Simulation summary

- AgZn2GaSe4 (I-42m), neutral Ag vacancy, Ag-rich: r2SCAN+rVV10 formation energy 0.86 eV